First-principles data

With r2SCANh, we obtain for AlGaP₂Te₆Se₂ (P1) an energy of mixing from AlPTe3Se and GaPTe3Se in the P1 structure of -0.026 meV/atom.